DFT results

r2SCAN+rVV10 predicts that the tetragonal FeNi$_{3}$(100) surface (P4/nmm, tetragonal) (film 4.9 angstroms in thickness) has a density of states within about 0.2 eV of the Fermi level of 0.838 states/eV per atom, a spin polarisation near the Fermi level of -61.09 % and a largest spin moment on one atom of 3.087 μB.

PET-OMAD-S (machine-learned potential) predicts that a neutral Ti vacancy (3-fold site) in Ti7As2S2 (Imm2) (33-atom cell, from the pure elements) has a formation energy of 2.36 eV.

HSE06 gives monoclinic Pd$_{2}$Ir$_{7}$La$_{3}$ (C2/m, monoclinic) a density of states within about 0.4 eV of the Fermi level of 0.571 states/eV per atom.

PET-OMAD-S (machine-learned potential) gives MgHfPt2SbAs (Fdd2) a transverse speed of sound in a polycrystal of 1.930 km/s and an elastic Debye temperature of 237.8 K.

r²SCAN gives Ni2SnS4 (Fd-3m) a formation energy of -0.36 eV per atom.

PBEsol predicts that a neutral missing Al atom (v$_{\mathrm{Al}}$) in rhombohedral yttrium orthoaluminate (YAlO$_{3}$) (R$\bar{3}$c, rhombohedral) (40-atom supercell) (remark: doubtful: the moment doesn't fit the electron count, so bands are partly filled on this k-mesh) has a net spin moment of the cell of 2.871 μB and a largest spin moment on one atom of 0.231 μB.

HSE06 gives a neutral F interstitial (F$_{\mathrm{i}}$) in monoclinic Al$_{4}$GaN$_{5}$ (Cm, monoclinic) (50-atom supercell) (remark: doubtful: the moment doesn't fit the electron count, so bands are partly filled on this k-mesh) a theoretical widest gap near the Fermi level of 4.332 eV, a theoretical gap between filled and empty levels of 0.000 eV, a net spin moment of the cell of 0.769 μB and a largest spin moment on one atom of 0.079 μB.

PBEsol gives a substitutional Br impurity at the Te site (Br$_{\mathrm{Te}}$) in tetragonal USbTe (P4/nmm, tetragonal) (substitution level 1/8) a density of states within about 0.4 eV of the Fermi level of 2.167 states/eV per atom, a spin polarisation near the Fermi level of 86.66 %, a net spin moment of the cell of 21.11 μB and a largest spin moment on one atom of 2.394 μB.